DFT results

HSE06 on r2SCAN geometries gives an H atom (of a hydroxyl; nearest O at 0.966 and 2.90 Å; its O has In at 2.23 Å (which has 5 O), In at 2.26 Å (5 O), Zn at 2.37 Å (4 O)) at interstitial H (charge +1; as a hydroxyl; nearest metals In at 2.7 Å, In at 2.8 Å, Zn at 2.9 Å, In at 3.2 Å and In at 3.6 Å) in a-InGaZnO4 (low density, 4.75 g/cc) (remark: such values missed their lab check, which had only other elements; a learned potential made the glass; includes a lasting rearrangement of the glass) a C_Q(²H) of 0.309 MHz and an EFG asymmetry parameter η of 0.02.